trigonal VW3S7Te [#156], neutral S vacancy (site 4 of 7), 36-atom simulation cell, with respect to the elemental phases by vdW-DF-C09 (remark: doubtful: it includes the strain energy of another functional's geometry) -> defect formation enthalpy ΔH_f 3.92 eV
cubic InSr3O [#221] by DFT (r2SCAN) -> volume 28.2 Å³ per atom
Si4CSn3 [Cm] by PET-MAD-S 1.6 (machine-learned potential) -> volume 22.5 Å³ per atom
tetragonal ZnPt2ScSr [#119], (100) face, film thickness 6.3 Å by hybrid DFT (HSE06) (remark: doubtful: it includes the strain energy of another functional's geometry) -> specific surface energy 1.05 J/m2
monoclinic PtSn3S7Se [#8] by DD-r2SCANH -> calculated maximum gap around the Fermi energy 1.844 eV, calculated energy of the lowest unoccupied state relative to the highest occupied state 1.844 eV
trigonal PtB [#164], (10-10) face, film thickness 15.9 Å by DFT (LDA) (remark: doubtful: it includes the strain energy of another functional's geometry) -> specific surface energy 1.88 J/m2
tetragonal Al2CuPt2 [#127], Au atom occupying a Pt lattice site, sublattice concentration 1/12 by DFT (r2SCAN) -> a 7.266 Å, c lattice constant 2.818 Å, mean dopant-site bond length (CN = 11) 2.728 Å, ΔV/V (per-atom volumes) 0.706 %
tetragonal ZnCaBa [#107], (110) face, film thickness 13.6 Å by PET-OMAD-S (machine-learned potential) -> specific surface energy 0.36 J/m2
Cu2ZnSiS3Se [Cm] by DFT (r2SCAN) -> a 7.520 Å, lattice parameter b 7.457 Å, c lattice constant 6.494 Å
Cu3Au-type Ni3Pt, vanadium atom occupying a Ni lattice site, sublattice concentration 1/24 by OFR2 (remark: doubtful) -> mean density of states in a window of roughly ±0.4 eV centred on E_F 1.370 states/eV per atom, spin polarization near the Fermi level -49.70 %, M_tot per cell 16.2 μ_B, maximum spin magnetic moment on a single atom 0.731 μ_B
monoclinic Pb3SeTe2 [#15] by DFT (r2SCAN) -> a 7.856 Å, lattice parameter b 13.63 Å, c lattice constant 7.861 Å, calculated density 7.999 g/cm^3, mean NN distance 3.152 Å, conventional unit-cell parameter β 109.5 °
monoclinic Mo2V2C3 [#12] by DFT (r2SCAN) -> minimum interatomic distance 2.016 Å
orthorhombic Cd2Ba [#74], (110) face, film thickness 4.4 Å by DFT (r2SCAN) -> specific surface energy 0.58 J/m2
tetragonal AgRhCa2N [#123], neutral Ag vacancy, 30-atom simulation cell, with respect to the elemental phases by hybrid DFT (HSE06) (remark: doubtful: it includes the strain energy of another functional's geometry) -> defect formation enthalpy ΔH_f 0.44 eV
rhombohedral Cd5MgS2Se4 [#146], As atom occupying a Se lattice site (next to 3 Cd and 1 Mg), sublattice concentration 1/8 by hybrid DFT (HSE06) -> calculated maximum gap around the Fermi energy 0.666 eV, calculated energy of the lowest unoccupied state relative to the highest occupied state 0.666 eV, M_tot per cell 1 μ_B, maximum spin magnetic moment on a single atom 0.417 μ_B
tetragonal SnInCu [#129], (100) face, film thickness 11.2 Å by DFT (LDA) (remark: doubtful: it includes the strain energy of another functional's geometry) -> specific surface energy 0.81 J/m2
monoclinic ordered GeS0.5Te0.5 [#11], (110) face, film thickness 13.1 Å by DFT (LDA) -> conduction band minimum below the vacuum level 4.31 eV
ScTa2Al4 [I4/mmm], Hf substituting for Ta, 1 in 8 by vdW-DF (remark: doubtful: it includes the strain energy of another functional's geometry) -> substitution energy 0.07 eV
ZrNi2Si [P63/mmc], (10-10) surface, 3.4 Å film by MACE-MPA-0 (machine-learned potential) -> specific surface energy 2.67 J/m2
cubic Ni4IrNb [#216], neutral Ni antisite on the Ir site, 24-atom simulation cell, with respect to the elemental phases by DFT (LDA) (remark: doubtful: it includes the strain energy of another functional's geometry) -> defect formation enthalpy ΔH_f 0.79 eV
ZrTiPt2Si2 [Pmc21], Ni substituting for Pt (next to 2 Pt, 4 Si, 4 Ti and 2 Zr), 1 in 8 by hybrid DFT (HSE06) -> substitution energy 0.89 eV
cubic SrBaSi [#216], neutral Ba vacancy, 24-atom simulation cell, with respect to the elemental phases by DFT (PBEsol) -> defect formation enthalpy ΔH_f 2.09 eV
triclinic Ti2FeO5 [#2], S atom occupying an O lattice site (next to 2 Fe and 2 Ti), sublattice concentration 1/20 by DFT (PBEsol) (remark: doubtful: it relaxed to a cell whose proportions differ from the given one's by over 8%) -> M_tot per cell 0.000 μ_B, maximum spin magnetic moment on a single atom 3.334 μ_B
monoclinic PtHf2Se4Te2 [#8] by HISS -> calculated electronic band gap 0.99 eV
AlB4N5 [I-4], Pb substituting for Al, 1 in 4 by rMGGAC -> calculated maximum gap around the Fermi energy 3.758 eV, calculated energy of the lowest unoccupied state relative to the highest occupied state 0.842 eV
Zr6S3Se8Cl, sheet, middle pair by MACE-MPA-0 (machine-learned potential) -> E_int of the pair (< 0 for attraction) 0.159 eV
monoclinic Hf3PTe3 [#11] by DFT (PBEsol) -> calculated electronic band gap 0.00 eV
rhombohedral Zn2HgMgS4 [#160], I atom occupying a S lattice site (next to 1 Hg and 3 Mg), sublattice concentration 1/16 by DFT (PBEsol) (remark: doubtful) -> M_tot per cell 0.281 μ_B, maximum spin magnetic moment on a single atom 0.025 μ_B
hexagonal Al2Cu3Ti [#194] by DFT (PBEsol) -> mean density of states in a window of roughly ±0.4 eV centred on E_F 0.470 states/eV per atom
Fe2AgS3 [Cmce] by r2SCAN+rVV10 (remark: doubtful: it includes the strain energy of another functional's geometry) -> formation energy from the elements -0.22 eV/atom
orthorhombic CuGdO3 [#62] by DFT (PBEsol) (remark: without LO-TO splitting) -> ω_max(Γ) 626 cm-1
cubic RhPSe [#198], (001) face, film thickness 11.6 Å by DFT (r2SCAN) -> calculated lowest direct band-gap energy E_dir 0.317 eV